First-principles data

Q: What does HSE06+D3(BJ) give for the (11-20) face of ordered Ga0.6Al0.4P (space group R3m, no. 160) (3.9 Å film)?
A: The calculated minimum direct band gap is 2.916 eV.